Simulation summary

Calculations on gaseous W(vtms)(CO)4 (name: tetracarbonyl(vinyltrimethylsilane)tungsten) with ωB97M-V//ωB97X-D3(BJ) yield a C 2p character of the excess-electron orbital in the rearranged anion of 50 %, a W 5d character of the excess-electron orbital in the rearranged anion of 22 %, an O 2p character of the excess-electron orbital in the rearranged anion of 14 %, a residual weight of the rearranged anion's excess-electron orbital after projection onto the occupied free-atom shells of 6 % and a spatial extent (rms radius) of the excess-electron orbital in the anion at its rearranged geometry of 2.3 Å.